bare β-Ga$_{2}$O$_{3}$ (010) surface, surface Ga atom (bonded to 3 O, and to F of the adsorbate; 0.2 Å below the adsorbate-free surface's top heavy atom; one of 2 alike) beside reacted MoF6 (split into F4Mo (on Ga and O) and 2 × F (on Ga)), coverage 0.73 × 10¹⁴ cm⁻²; r²SCAN+rVV10 (remark: the surface is metastable, as it has a lower form; other products may be lower); shortest Ga-O bond distance 1.75 Å; length of the longest gallium–oxygen bond 1.88 Å; length of the Ga-F bond to the adsorbed species 1.94 Å
OH-terminated amorphous InGaZnO$_{4}$ (6.9 OH nm⁻²), surface Ga atom (bonded to 3 O, and to N of the adsorbate; 1.1 Å below the adsorbate-free surface's top heavy atom) beside the adsorbed product of the step O-Hf(NEtMe)3* + H2O → O-Hf(NEtMe)2(OH)* + HNEtMe (earlier: Hf(NEtMe)4 binds at O-H and loses NEtMe as HNEtMe), coverage 0.86 × 10¹⁴ cm⁻²; r²SCAN+rVV10 (remark: one small patch, and a learned potential made the glass; the surface is metastable, as it has a lower form; the product may have lower forms); shortest Ga-O bond distance 1.84 Å; length of the longest gallium–oxygen bond 1.87 Å; length of the Ga-N bond to the adsorbed species 1.95 Å